ZnHgKRbAs2 (#156) | r2SCAN+rVV10 | solar absorptance of an opaque sample 70 % | T_lum (film thickness 10 nm) 51 % | hyperbolic bandwidth 0.00 eV | mean interband ε″ (800–2500 nm) 5.7